TiS3 (P21/m) was studied in vdW-DF3-opt2, where its formation energy equals -1.10 eV per atom.
Within r2SCANh, ZrSeS (P3m1) is found to have a formation energy of -1.73 eV per atom.